compound  symmetry  theory  44 component of the elastic stiffness tensor in Voigt notation [GPa]  55 component of the elastic stiffness tensor in Voigt notation [GPa]  66 component of the elastic stiffness tensor in Voigt notation [GPa]
La2RhB10  Pbam  r2SCAN  119  119  198